Simulation summary

When an In atom (neighbours O at 2.10, 2.14, 2.15, 2.16 and 2.17 Å; nearest metal Zn at 3.14 Å; 3.8 Å from the defect) at interstitial H (charge +1; as a hydroxyl; nearest metals Zn at 2.5 Å, In at 2.6 Å, Zn at 2.7 Å, Ga at 2.9 Å and Zn at 2.9 Å) in amorphous In-Ga-Zn oxide (In:Ga:Zn = 2:1:1) is calculated with HSE06 ΔSCF on r2SCAN geometries (remark: not checked against measurements; a learned potential made the glass; includes a lasting rearrangement of the glass; without the cell's charged background, about 0.2 eV higher per unit of positive charge), the In 3d core-level shift (CLS) from the mean In binding energy in the pristine film is 0.12 eV.
When an In atom (neighbours O at 2.08, 2.13, 2.22, 2.26, 2.27 and 2.58 Å; nearest metal In at 3.17 Å; 2.59 Å from the defect) at interstitial H (charge +1; as a hydroxyl; nearest metals Ga at 2.4 Å, Zn at 2.4 Å, Zn at 2.6 Å, In at 2.6 Å and In at 2.7 Å) in non-crystalline In–Ga–Zn oxide with [In]:[Ga]:[Zn] = 3:2:1 is calculated with LAK ΔSCF on r2SCAN geometries (remark: not checked against measurements; a learned potential made the glass; without the cell's charged background, about 0.2 eV higher per unit of positive charge), the In 3d core-level shift (CLS) from the mean In binding energy in the pristine film is 0.29 eV.
We ran HSE06 ΔSCF on r2SCAN geometries on an In atom (neighbours O at 2.08, 2.10, 2.15, 2.23, 2.25 and 2.43 Å; nearest metal Zn at 2.83 Å; 2.58 Å from the defect) at interstitial H (charge +1; as a hydroxyl; nearest metals In at 2.6 Å, Ga at 2.6 Å, In at 2.7 Å, In at 3.1 Å and In at 3.2 Å) in non-crystalline In–Ga–Zn oxide with [In]:[Ga]:[Zn] = 2:1:3 (remark: not checked against measurements; a learned potential made the glass; includes a lasting rearrangement of the glass; without the cell's charged background, about 0.2 eV higher per unit of positive charge) and found that its In 3d core-level shift (CLS) from the mean In binding energy in the pristine film is 0.04 eV.
We ran LAK ΔSCF on r2SCAN geometries on an In atom (neighbours O at 2.13, 2.16, 2.18 and 2.19 Å; H at 1.78 Å; nearest metal Zn at 3.13 Å; 1.78 Å from the defect) at interstitial H (charge -1; as H on metal; nearest metals In at 1.8 Å, Zn at 2.5 Å, Ga at 2.9 Å, In at 3.1 Å and Ga at 3.1 Å) in amorphous InGaZnO4 quenched at 3 K/ps (remark: not checked against measurements; a learned potential made the glass; usually not the lowest form at this charge; includes a lasting rearrangement of the glass; without the cell's charged background, about 0.2 eV higher per unit of positive charge) and found that its In 3d core-level shift (CLS) from the mean In binding energy in the pristine film is -0.24 eV.
We ran r2SCAN ΔSCF on an In atom (neighbours O at 2.04, 2.11, 2.16, 2.16, 2.25 and 2.36 Å; nearest metal In at 3.29 Å; 2.29 Å from the defect) at interstitial H (charge +1; as a hydroxyl; nearest metals In at 2.3 Å, In at 2.5 Å, In at 2.8 Å, In at 2.8 Å and In at 2.8 Å) in amorphous In-Ga oxide (In:Ga = 2:1) (remark: not checked against measurements; a learned potential made the glass; without the cell's charged background, about 0.2 eV higher per unit of positive charge) and found that its In 3d core-level shift (CLS) from the mean In binding energy in the pristine film is -0.16 eV.
We ran LAK ΔSCF on r2SCAN geometries on an In atom (neighbours O at 2.05, 2.15, 2.33, 2.40 and 2.52 Å; H at 1.77 Å; nearest metal Zn at 3.18 Å; 1.77 Å from the defect) at an O vacancy holding one H (charge -1; as H on metal; the missing O was bonded to 2 In, 1 Ga and 1 Zn; nearest metals Zn at 2.0 Å, In at 2.2 Å, In at 2.3 Å, Ga at 2.5 Å and Ga at 3.3 Å) in non-crystalline In–Ga–Zn oxide with [In]:[Ga]:[Zn] = 4:1:1 (remark: not checked against measurements; a learned potential made the glass; it may ionize in a larger cell; metals trap two of the electrons, and in HSE06 such forms are almost never as stable as charge +1; without the cell's charged background, about 0.2 eV higher per unit of positive charge) and found that its In 3d core-level shift (CLS) from the mean In binding energy in the pristine film is -0.28 eV.
We ran LAK ΔSCF on r2SCAN geometries on an In atom (with a share of the trapped electrons; neighbours O at 2.07, 2.16, 2.23 and 2.24 Å; nearest metal In at 2.91 Å; 1.88 Å from the defect) at an O vacancy with one H 2.5 Å away (charge -1; as H on metal; the missing O was bonded to 4 In; the metals nearest to the vacant site are In at 1.6 Å, In at 1.9 Å, In at 2.4 Å, In at 2.6 Å and Zn at 3.6 Å) in amorphous In-Zn oxide (In:Zn = 2:1) (remark: not checked against measurements; a learned potential made the glass; it may ionize in a larger cell; metals trap two of the electrons, and in HSE06 such forms are almost never as stable as charge +1; without the cell's charged background, about 0.2 eV higher per unit of positive charge) and found that its In 3d core-level shift (CLS) from the mean In binding energy in the pristine film is -0.37 eV.
We ran HSE06 ΔSCF on r2SCAN geometries on an In atom (neighbours O at 2.07, 2.07, 2.10 and 2.19 Å; H at 1.90 Å; nearest metal Ga at 3.29 Å; 1.9 Å from the defect) at an O vacancy holding two H (charge 0; as two H on metals; the missing O was bonded to 3 In and 1 Ga; nearest metals In at 1.9 Å, In at 2.1 Å, Ga at 2.4 Å, In at 2.5 Å and In at 3.9 Å) in amorphous In-Ga oxide (In:Ga = 1:1) (remark: not checked against measurements; a learned potential made the glass) and found that its In 3d core-level shift (CLS) from the mean In binding energy in the pristine film is 0.10 eV.
When an In atom (with a share of the trapped electrons; neighbours O at 2.15, 2.18, 2.23, 2.53 and 2.65 Å; nearest metal Zn at 3.13 Å; 1.75 Å from the defect) at an O vacancy (charge 0; the missing O was bonded to 2 In and 2 Zn; nearest metals In at 1.6 Å, In at 1.8 Å, Zn at 2.3 Å, Zn at 2.5 Å and Zn at 3.2 Å) in non-crystalline In–Ga–Zn oxide with [In]:[Ga]:[Zn] = 3:1:1 is calculated with HSE06 ΔSCF on r2SCAN geometries (remark: not checked against measurements; a learned potential made the glass; includes a lasting rearrangement of the glass), the In 3d core-level shift (CLS) from the mean In binding energy in the pristine film is -0.11 eV.
We ran HSE06 ΔSCF on r2SCAN geometries on an In atom (with a share of the trapped electrons; neighbours O at 2.10, 2.17, 2.24, 2.37 and 2.49 Å; nearest metal In at 3.07 Å; 1.82 Å from the defect) at an O vacancy with one H 2.2 Å away (charge -1; as H on metal; the missing O was bonded to 2 In and 1 Zn; the metals nearest to the vacant site are In at 1.6 Å, In at 1.8 Å, Zn at 2.3 Å, In at 3.2 Å and In at 3.3 Å) in amorphous ternary oxide containing indium and zinc in a mole ratio of 1 to 1 (remark: not checked against measurements; a learned potential made the glass; the structure isn't a minimum in HSE06; it may ionize in a larger cell; metals trap two of the electrons, and in HSE06 such forms are almost never as stable as charge +1; without the cell's charged background, about 0.2 eV higher per unit of positive charge) and found that its In 3d core-level shift (CLS) from the mean In binding energy in the pristine film is -0.03 eV.
When an In atom (with a share of the trapped electrons; neighbours O at 2.10, 2.15, 2.18 and 2.58 Å; nearest metal Zn at 2.65 Å; 4.13 Å from the defect) at interstitial H (charge -1; as a hydroxyl; nearest metals Zn at 2.5 Å, Zn at 2.6 Å, Ga at 2.6 Å, Zn at 2.7 Å and Zn at 3.0 Å) in non-crystalline In–Ga–Zn oxide with [In]:[Ga]:[Zn] = 5:1:6 is calculated with LAK ΔSCF on r2SCAN geometries (remark: not checked against measurements; a learned potential made the glass; it may ionize in a larger cell; metals trap two of the electrons, and in HSE06 such forms are almost never as stable as charge +1; includes a lasting rearrangement of the glass; without the cell's charged background, about 0.2 eV higher per unit of positive charge), the In 3d core-level shift (CLS) from the mean In binding energy in the pristine film is -0.24 eV.
When an In atom (bonded to 4 O at 2.12 to 2.16 Å and 1 S at 2.55 Å; bonded to the added S; 0.7 Å into the amorphous Al2O3 from the interface) at an O vacancy with added S (charge 0; 1.6 Å into the amorphous InGaZnO4 from the interface) in a stack of amorphous Al2O3 on amorphous InGaZnO4 is calculated with PBEsol ΔSCF on HSE06 geometries (remark: atoms' shifts narrowly missed their lab check; one small model of the interface; the band offset between the layers probably has the wrong sign), the In 3d binding energy shift relative to the average inside the defect-free amorphous InGaZnO4 is 0.14 eV, the indium 3d chemical shift excluding final-state screening, referred to the average photoemission line inside the amorphous InGaZnO4 film without the defect is 0.12 eV and the core-hole screening part of the indium 3d XPS peak shift from the mean position inside the defect-free amorphous InGaZnO4 layer is 0.02 eV.
When an In atom (bonded to 2 O at 2.15 to 2.21 Å and 2 As at 2.58 to 2.61 Å; 3.1 Å from the defect's centre; 0.6 Å into the In0.5Ga0.5As from the interface) at an O vacancy (charge +2; at the interface) in a stack of Al2O3/In0.5Ga0.5As(001) with the substrate ending in a cation plane is calculated with PBEsol ΔSCF on HSE06 geometries (remark: atoms' shifts narrowly missed their lab check; one small model of the interface; the alloy is an ordered stand-in), the defect-induced shift in the In 3d binding energy of the same atom is 0.60 eV, the initial-state part of the defect-induced In 3d BE shift (same atom, with vs. without the defect) is 0.67 eV and the In 3d chemical shift due to final-state effects, relative to the same atom in the defect-free system is -0.07 eV.
We ran r2SCAN ΔSCF on an In atom (with a share of the trapped electrons; neighbours O at 2.11, 2.21, 2.23 and 2.24 Å; nearest metal In at 2.81 Å; 2.28 Å from the defect) at an O vacancy holding one H (charge -1; as H on metal; the missing O was bonded to 4 In; nearest metals In at 2.0 Å, In at 2.3 Å, In at 2.3 Å, In at 2.3 Å and In at 3.6 Å) in amorphous ternary oxide containing indium and gallium in a mole ratio of 3 to 1 (remark: not checked against measurements; a learned potential made the glass; it may ionize in a larger cell; metals trap two of the electrons, and in HSE06 such forms are almost never as stable as charge +1; without the cell's charged background, about 0.2 eV higher per unit of positive charge) and found that its In 3d core-level shift (CLS) from the mean In binding energy in the pristine film is -0.57 eV.
We ran r2SCAN ΔSCF on an In atom (with a share of the trapped electrons; neighbours O at 2.11, 2.15, 2.24 and 2.38 Å; nearest metal In at 3.15 Å; 2.01 Å from the defect) at an O vacancy (charge 0; the missing O was bonded to 4 In; nearest metals In at 2.0 Å, In at 2.1 Å, In at 2.3 Å, In at 2.8 Å and In at 3.4 Å) in amorphous In2O3 (remark: not checked against measurements; a learned potential made the glass; the structure isn't a minimum in HSE06; it may ionize in a larger cell) and found that its In 3d core-level shift (CLS) from the mean In binding energy in the pristine film is -0.16 eV.
We ran r2SCAN ΔSCF on an In atom (with a share of the trapped electrons; neighbours O at 2.02, 2.06 and 2.16 Å; nearest metal Zn at 2.70 Å; 1.62 Å from the defect) at an O vacancy (charge 0; the missing O was bonded to 1 In, 1 Ga and 1 Zn; nearest metals Ga at 1.6 Å, In at 1.6 Å, Zn at 2.0 Å, In at 3.3 Å and Zn at 3.4 Å) in non-crystalline In–Ga–Zn oxide with [In]:[Ga]:[Zn] = 2:1:2 (remark: not checked against measurements; a learned potential made the glass) and found that its In 3d core-level shift (CLS) from the mean In binding energy in the pristine film is 0.02 eV.
When an In atom (neighbours O at 2.16, 2.19, 2.20, 2.21, 2.23 and 2.34 Å; nearest metal Zn at 2.99 Å) in non-crystalline In–Ga–Zn oxide with [In]:[Ga]:[Zn] = 2:3:1 (defect-free, quenched sample 3) is calculated with LAK ΔSCF on r2SCAN geometries (remark: not checked against measurements; a learned potential made the glass), the In 3d core-level shift (CLS) from the mean In binding energy in the pristine film is 0.32 eV.
We ran HSE06 ΔSCF on r2SCAN geometries on an In atom (with a share of the trapped electrons; neighbours O at 2.08, 2.17 and 2.19 Å; nearest metal Ga at 2.67 Å; 1.57 Å from the defect) at an O vacancy (charge 0; the missing O was bonded to 1 In, 1 Ga and 1 Zn; nearest metals Ga at 1.5 Å, In at 1.6 Å, Zn at 2.2 Å, Ga at 3.3 Å and Ga at 3.6 Å) in non-crystalline In–Ga–Zn oxide with [In]:[Ga]:[Zn] = 1:4:1 (remark: not checked against measurements; a learned potential made the glass) and found that its In 3d core-level shift (CLS) from the mean In binding energy in the pristine film is 0.09 eV.
We ran HSE06 ΔSCF on r2SCAN geometries on hafnium-site zirconium paired with hafnium-site indium in monoclinic hafnium(IV) oxide (charge -1, atom: In with 7 O at 2.10 to 2.39 Å, part of the defect) (remark: such values missed their lab check, which had only other elements) and found that its In 3d binding energy minus that of indium substituting for hafnium in charge state -1 is 0.02 eV.
We ran PBEsol ΔSCF on HSE06 geometries on an In atom (bonded to 4 O at 2.02 to 2.19 Å and 1 N at 2.28 Å; bonded to the added N; 0.1 Å into the amorphous InGaZnO4 from the interface) at an O vacancy with added N (charge +1; 0.3 Å into the amorphous InGaZnO4 from the interface) in a stack of amorphous InGaZnO4 capped with amorphous SiO2 (remark: atoms' shifts narrowly missed their lab check; one small model of the interface; includes a wider rearrangement of the stack) and found that its In 3d binding energy shift relative to the average inside the defect-free amorphous InGaZnO4 is 0.40 eV, its indium 3d chemical shift excluding final-state screening, referred to the average photoemission line inside the amorphous InGaZnO4 film without the defect is 0.29 eV and its core-hole screening part of the indium 3d XPS peak shift from the mean position inside the defect-free amorphous InGaZnO4 layer is 0.11 eV.
When the nearest metal to an H on metal at an O vacancy holding one H (charge +1) in non-crystalline In–Ga–Zn oxide with [In]:[Ga]:[Zn] = 5:1:3 is calculated with r2SCAN ΔSCF (remark: not checked against measurements; a learned potential made the glass; without the cell's charged background, about 0.2 eV higher per unit of positive charge; some sites aren't minima in HSE06; some sites include a lasting rearrangement of the glass), the avg. ΔBE(In 3d) (7 In sites, vs. mean In BE of the defect-free film) is 0.24 eV, the min. ΔBE(In 3d) (7 In sites, vs. mean In BE of the defect-free film) is -0.05 eV, the In 3d chemical shift with respect to the average In 3d binding energy in the defect-free film, highest of 7 sites where that atom is indium is 0.80 eV and the In 3d core-level binding energy shift relative to the In average in the defect-free film, averaged over the 4 sites bonded to 5 O and 1 H is 0.16 eV.
When an In atom (neighbours O at 2.06, 2.13, 2.27 and 2.30 Å; H at 1.82 Å; nearest metal Zn at 3.29 Å; 1.82 Å from the defect) at an O vacancy holding one H (charge -1; as H on metal; the missing O was bonded to 4 In; nearest metals In at 2.0 Å, In at 2.2 Å, In at 2.3 Å, In at 2.4 Å and Zn at 3.3 Å) in amorphous ternary oxide containing indium and zinc in a mole ratio of 5 to 1 is calculated with r2SCAN ΔSCF (remark: not checked against measurements; a learned potential made the glass; it may ionize in a larger cell; metals trap two of the electrons, and in HSE06 such forms are almost never as stable as charge +1; without the cell's charged background, about 0.2 eV higher per unit of positive charge), the In 3d core-level shift (CLS) from the mean In binding energy in the pristine film is 0.18 eV.
When an In atom (neighbours O at 2.10, 2.13, 2.15, 2.15 and 2.20 Å; nearest metal Zn at 3.24 Å; 2.14 Å from the defect) at an O vacancy (charge +2; the missing O was bonded to 2 In, 1 Ga and 1 Zn; nearest metals In at 2.1 Å, Zn at 2.3 Å, Ga at 2.5 Å, In at 2.7 Å and In at 3.4 Å) in non-crystalline In–Ga–Zn oxide with [In]:[Ga]:[Zn] = 4:2:3 is calculated with r2SCAN ΔSCF (remark: not checked against measurements; a learned potential made the glass; without the cell's charged background, about 0.2 eV higher per unit of positive charge), the In 3d core-level shift (CLS) from the mean In binding energy in the pristine film is 0.46 eV.
We ran LAK ΔSCF on r2SCAN geometries on an In atom (with a share of the trapped electrons; neighbours O at 2.05, 2.21, 2.36 and 2.43 Å; nearest metal Ga at 2.70 Å; 1.79 Å from the defect) at an O vacancy holding one H (charge -1; as H on metal; the missing O was bonded to 3 In and 1 Ga; nearest metals In at 1.8 Å, Ga at 1.9 Å, In at 2.4 Å, In at 2.8 Å and In at 3.4 Å) in amorphous In-Ga-Zn oxide (In:Ga:Zn = 10:1:1) (remark: not checked against measurements; a learned potential made the glass; it may ionize in a larger cell; metals trap two of the electrons, and in HSE06 such forms are almost never as stable as charge +1; without the cell's charged background, about 0.2 eV higher per unit of positive charge) and found that its In 3d core-level shift (CLS) from the mean In binding energy in the pristine film is -0.36 eV.
When an In atom (neighbours O at 2.09, 2.13, 2.20, 2.25, 2.27 and 2.32 Å; nearest metal Zn at 2.95 Å) in amorphous ternary oxide containing indium and zinc in a mole ratio of 1 to 2 (defect-free, quenched sample 5) is calculated with HSE06 ΔSCF on r2SCAN geometries (remark: not checked against measurements; a learned potential made the glass), the In 3d core-level shift (CLS) from the mean In binding energy in the pristine film is -0.20 eV.
When an In atom (with a share of the trapped electrons; neighbours O at 2.09, 2.17, 2.17, 2.23 and 2.35 Å; nearest metal Ga at 2.73 Å; 4.86 Å from the defect) at interstitial H (charge -1; as a hydroxyl; nearest metals Ga at 2.4 Å, Ga at 2.5 Å, Ga at 2.5 Å, In at 2.9 Å and Ga at 3.2 Å) in amorphous ternary oxide containing indium and gallium in a mole ratio of 1 to 2 is calculated with HSE06 ΔSCF on r2SCAN geometries (remark: not checked against measurements; a learned potential made the glass; metals trap two of the electrons, and in HSE06 such forms are almost never as stable as charge +1; without the cell's charged background, about 0.2 eV higher per unit of positive charge), the In 3d core-level shift (CLS) from the mean In binding energy in the pristine film is -0.80 eV.
When an In atom (bonded to 6 O at 2.04 to 2.38 Å; 1.5 Å from the defect's centre; 2.3 Å into the amorphous InGa3Zn2O8 from the interface) at a Ga vacancy with added 2 H (charge +2; spin moment 1 μB; 2.3 Å into the amorphous InGa3Zn2O8 from the interface) in a stack of amorphous InGa3Zn2O8 capped with amorphous HfO2 is calculated with HSE06 ΔSCF (remark: atoms' shifts narrowly missed their lab check; one small model of the interface; the mean of any spin-split line; includes a wider rearrangement of the stack; an unsure alignment; atoms move off their sites; the passivant doesn't stay bonded at the defect), the In 3d binding energy shift relative to the average inside the defect-free amorphous InGa3Zn2O8 is 0.24 eV.
When an In atom (neighbours O at 2.07, 2.08, 2.08, 2.10 and 2.63 Å; nearest metal Ga at 2.97 Å; 2.81 Å from the defect) at interstitial H (charge +1; as a hydroxyl; nearest metals Ga at 2.3 Å, Ga at 2.4 Å, In at 2.8 Å, Ga at 2.9 Å and In at 3.0 Å) in non-crystalline In–Ga–Zn oxide with [In]:[Ga]:[Zn] = 1:2:1 is calculated with LAK ΔSCF on r2SCAN geometries (remark: not checked against measurements; a learned potential made the glass; includes a lasting rearrangement of the glass; without the cell's charged background, about 0.2 eV higher per unit of positive charge), the In 3d core-level shift (CLS) from the mean In binding energy in the pristine film is 0.52 eV.
When an In atom (neighbours O at 2.03, 2.13, 2.21, 2.24, 2.36 and 2.43 Å; nearest metal Ga at 3.07 Å) in amorphous ternary oxide containing indium and gallium in a mole ratio of 1 to 5 (defect-free, quenched sample 8) is calculated with r2SCAN ΔSCF (remark: not checked against measurements; a learned potential made the glass), the In 3d core-level shift (CLS) from the mean In binding energy in the pristine film is 0.27 eV.
We ran PBEsol ΔSCF on HSE06 geometries on an In atom (bonded to 4 O at 2.06 to 2.35 Å and 1 In at 2.82 Å; 2.0 Å from the defect's centre; 3.8 Å into the amorphous In3GaZn2O8 from the interface) at an O vacancy (charge 0; 4.0 Å into the amorphous In3GaZn2O8 from the interface) in a stack of amorphous In3GaZn2O8 capped with amorphous HfO2 (remark: atoms' shifts narrowly missed their lab check; one small model of the interface; includes a wider rearrangement of the stack; atoms move off their sites; the defect has rebonded away from its first site) and found that its defect-induced shift in the In 3d binding energy of the same atom is -0.36 eV, its initial-state part of the defect-induced In 3d BE shift (same atom, with vs. without the defect) is 0.00 eV and its In 3d chemical shift due to final-state effects, relative to the same atom in the defect-free system is -0.36 eV.
We ran PBEsol ΔSCF on r2SCAN geometries on Be on Ga's site next to S on As's site in CuAu-I ordered InGaAs2 [P-4m2] (In and Ga in alternate (001) planes (the real alloy is mostly random), charge 0, atom: In with 3 As at 2.61 to 2.63 Å and 1 S at 2.64 Å, 2.6 Å from the defect) (remark: such values missed their lab check, which had only other elements; one k-point can split like atoms by about 0.3 eV) and found that its In 3d core-level shift (CLS) referenced to the ideal bulk crystal is 0.32 eV.
When an In atom (bonded to 5 O at 2.03 to 2.25 Å; 3.2 Å from the defect's centre; 5.1 Å into the amorphous In3GaZn2O8 from the interface) at an O vacancy with added 2 H (charge +4; 2.3 Å into the amorphous In3GaZn2O8 from the interface) in a stack of amorphous In3GaZn2O8 capped with amorphous Al2O3 is calculated with HSE06 ΔSCF (remark: atoms' shifts narrowly missed their lab check; one small model of the interface; includes a wider rearrangement of the stack; an unsure alignment; the passivant doesn't stay bonded at the defect; the defect has rebonded away from its first site), the defect-induced shift in the In 3d binding energy of the same atom is 1.27 eV.